crystal, system, functional, remark, transition level above valence band of monoclinic ZrO2 (+1/-1) [eV]
H interstitial near the m-ZrO₂(001)/a-SiO₂ interface, "0.1 Å into the amorphous SiO2 from interface 1, bonded to 1 O at charge +1, bonded to 1 Si + 1 Zr at charge -1", r2SCAN meta-GGA, one site in one model; the same calculation in HSE06 missed its lab check, 3.69